Simulation summary

| crystal | symmetry | system | method | remark | magnetic moment [μB per atom] |
|---|---|---|---|---|---|
| orthorhombic Co₃Al₂B₂ | Cmmm, no. 65 | (100) slab, film thickness 5.8 Å | BEEF-vdW | doubtful: the cells may differ in a second way, such as a distortion that only some of them made, so their differences needn't come from the stated change | 0.12 |
| rhombohedral SrPuO₄ | R3̄m, no. 166 | - | LDA+U | - | 0.33 |
| monoclinic CoMnVS₄ | Cm, no. 8 | - | optB88-vdW | - | 0.15 |
| tetragonal EuCuGa₃ | I4mm, no. 107 | (100) slab, film thickness 4.2 Å | HSE06 | not the ground state | 1.51 |
| hexagonal HfMn₂O₃ | P6̄2c, no. 190 | - | r2SCAN | - | 1.34 |
| trigonal NiRe₂O₈ (nickel perrhenate) | P3̄m1, no. 164 | 2D sheet, 2 ML | rVV10 | - | 0.18 |
| tetragonal Ti₅NbCo₄ | P4/mmm, no. 123 | (110) slab, film thickness 4.2 Å | BEEF-vdW | - | 0.00 |
| tetragonal TiAu₂ | I4/mmm, no. 139 | - | PBEsol | - | 0.09 |
| rhombohedral Mn₂AuC | R3̄m, no. 166 | (112̄0) slab, film thickness 4.3 Å | r2SCAN | - | 1.74 |
| monoclinic Co₄Pd₃Mn₂ | C2/m, no. 12 | - | HSE06 | - | 1.86 |
| orthorhombic NiMoO₄ (nickel molybdate) | Cmcm, no. 63 | (110) slab, film thickness 14.1 Å | HSE06 | doubtful | 0.33 |
| tetragonal Co₈FeRu₅Ni₂ | I4̄2m, no. 121 | - | HSE06 | - | 1.66 |
| monoclinic Fe₂IrRh₆ | C2/m, no. 12 | (001) slab, film thickness 12.9 Å | HSEsol | - | 1.12 |
| tetragonal Fe₄Pt | I4/m, no. 87 | - | r2SCAN | - | 2.38 |
| triclinic CrGe₂F₆ | P1̄, no. 2 | 2D sheet, 2 ML | BEEF-vdW | - | 0.44 |
| rhombohedral RhCo₄ | R3̄m, no. 166 | (101̄1) slab, film thickness 8.8 Å | optB88-vdW | - | 1.49 |